Computed values

An O atom (bonded to 2 In and 2 Ga; 3.29 Å from the defect) at an O vacancy holding one H (charge +1; as H on metal; the missing O was bonded to 2 Ga and 1 Zn; nearest metals Ga at 1.8 Å, Ga at 2.1 Å, Zn at 2.7 Å, In at 3.6 Å and In at 3.9 Å) in low-density amorphous InGaZnO4 (5.24 g/cm³) was studied in HSE06 on r2SCAN geometries (remark: such values missed their lab check; a learned potential made the glass; the sign means little, as η is near 1), where its quadrupole coupling C_Q of ¹⁷O equals 3.48 MHz.